We ran r2SCAN with HSE06 band edges on the point defect Sb_S in α-silver antimony sulfide (C2/c) (Wyckoff site 8f, x = 0.11, y = 0.31, z = 0.41, optimal growth conditions for forming this defect) and found that its formation energy with Fermi level at valence band top (charge -1) is 2.15 eV.

We ran r2SCAN with HSE06 band edges on the point defect V_O in Bi6ZnO7(PO4)2 (C2) (4c site (0.03, 0.23, 0.16), most favorable growth conditions for this defect) (remark: further charges may be stable) and found that its formation energy with Fermi level at valence band top (charge +2) is -3.93 eV, its formation energy with Fermi level at valence band top (charge +1) is -0.79 eV and its formation energy with Fermi level at valence band top (charge 0) is 1.74 eV.

We ran r2SCAN with HSE06 band edges on the point defect S_Cl in Tm4O4(BO3)Cl (P2_1/c) (in the growth limit that most favours this defect) and found that its formation energy with Fermi level at valence band top (charge +3) is -2.08 eV, its formation energy with Fermi level at valence band top (charge +2) is -0.69 eV, its formation energy with Fermi level at valence band top (charge +1) is -0.09 eV, its formation energy with Fermi level at valence band top (charge 0) is 1.59 eV and its formation energy with Fermi level at valence band top (charge -1) is 3.68 eV.

When the point defect V_Si in calcium metasilicate-walstromite (2i site at (0.27, 0.77, 0.98), under the growth conditions most favorable for the defect) is calculated with r2SCAN with HSE06 band edges (remark: further charges may be stable), the formation energy with Fermi level at valence band top (charge -4) is 18.83 eV.

We ran r2SCAN+rVV10 with HSE06 band edges on vanadium incorporated on the cadmium sublattice in Cd4SeS3 (R3m) (Wyckoff position 3a at (0, 0, 0), chemical potentials most favourable to the defect) and found that its formation energy with Fermi level at valence band top (charge +3) is 0.36 eV, its formation energy with Fermi level at valence band top (charge +2) is -0.06 eV, its formation energy with Fermi level at valence band top (charge +1) is -0.14 eV and its formation energy with Fermi level at valence band top (charge 0) is 1.36 eV.

We ran r2SCAN with HSE06 band edges on the point defect N_O in monoclinic zirconia (P2_1/c) (Wyckoff position 4e (0.05, 0.76, 0.02), at the chemical potential limit most favorable to the defect) (remark: further charges may be stable) and found that its formation energy with Fermi level at valence band top (charge +3) is -1.13 eV, its formation energy with Fermi level at valence band top (charge +2) is -0.55 eV, its formation energy with Fermi level at valence band top (charge +1) is 0.80 eV, its formation energy with Fermi level at valence band top (charge 0) is 2.37 eV and its formation energy with Fermi level at valence band top (charge -1) is 3.82 eV.

We ran r2SCAN+rVV10 with HSE06 band edges on the point defect V_Au in Au3NbTe4 (P-43m) (in the growth limit that most favours this defect) and found that its formation energy with Fermi level at valence band top (charge 0) is 0.73 eV and its formation energy with Fermi level at valence band top (charge -1) is 0.79 eV.

We ran r2SCAN+rVV10 with HSE06 band edges on the point defect Sr_i in Sr3AlSb3 (Cmce) (in the growth limit that most favours this defect) (remark: further charges may be stable) and found that its formation energy with Fermi level at valence band top (charge +2) is 1.72 eV and its formation energy with Fermi level at valence band top (charge +1) is 2.58 eV.

We ran r2SCAN with HSE06 band edges on the point defect Si_i in Hf3SiO8 (I-42m) (in the growth limit that most favours this defect) and found that its formation energy with Fermi level at valence band top (charge +4) is -10.71 eV, its formation energy with Fermi level at valence band top (charge +3) is -5.54 eV, its formation energy with Fermi level at valence band top (charge +2) is -1.95 eV, its formation energy with Fermi level at valence band top (charge +1) is 3.16 eV, its formation energy with Fermi level at valence band top (charge 0) is 7.05 eV and its formation energy with Fermi level at valence band top (charge -1) is 11.62 eV.

We ran r2SCAN with HSE06 band edges on Mg on La's site in orthorhombic LaInO3 (Pnma) (in the growth that favours it most) and found that its formation energy with Fermi level at valence band top (charge +1) is 2.16 eV, its formation energy with Fermi level at valence band top (charge 0) is 2.63 eV and its formation energy with Fermi level at valence band top (charge -1) is 3.40 eV.

We ran r2SCAN with HSE06 band edges on As vacancy in AgPbAsS3 (P21/c) (in the growth that favours it most) and found that its formation energy with Fermi level at valence band top (charge +2) is -0.17 eV, its formation energy with Fermi level at valence band top (charge +1) is -0.02 eV, its formation energy with Fermi level at valence band top (charge 0) is 1.30 eV, its formation energy with Fermi level at valence band top (charge -1) is 2.22 eV and its formation energy with Fermi level at valence band top (charge -3) is 4.70 eV.

We ran r2SCAN with HSE06 band edges on F on O's site in CaGa2O4 (P21/c) (site 4e at 0.03 0.53 0.82, in the growth that favours it most) and found that its formation energy with Fermi level at valence band top (charge +1) is -2.38 eV and its formation energy with Fermi level at valence band top (charge -1) is 5.85 eV.

When the point defect Zr_i in NaRhZrO4 (Imma) (in the growth limit that most favours this defect) is calculated with r2SCAN with HSE06 band edges (remark: further charges may be stable), the formation energy with Fermi level at valence band top (charge +4) is -0.96 eV, the formation energy with Fermi level at valence band top (charge +3) is 0.49 eV and the formation energy with Fermi level at valence band top (charge +2) is 2.11 eV.

We ran r2SCAN with HSE06 band edges on the point defect N_O in BaZn2Si2O7 (Cmcm) (8g position, fractional coordinates 0.19, 0.97, 0.25, growth environment where the defect forms most readily) and found that its formation energy with Fermi level at valence band top (charge +1) is 1.54 eV, its formation energy with Fermi level at valence band top (charge 0) is 2.40 eV and its formation energy with Fermi level at valence band top (charge -1) is 4.83 eV.

We ran r2SCAN with HSE06 band edges on the point defect Ba_Rb in Rb2Cu2TiS4 (P4_2/mcm) (in the growth limit that most favours this defect) (remark: further charges may be stable) and found that its formation energy with Fermi level at valence band top (charge +1) is -0.72 eV and its formation energy with Fermi level at valence band top (charge 0) is 1.30 eV.

When Li on Ca's site in CaF2 (Pnma) (in the growth that favours it most) is calculated with r2SCAN with HSE06 band edges, the formation energy with Fermi level at valence band top (charge +1) is 1.56 eV, the formation energy with Fermi level at valence band top (charge 0) is 2.15 eV and the formation energy with Fermi level at valence band top (charge -1) is 3.38 eV.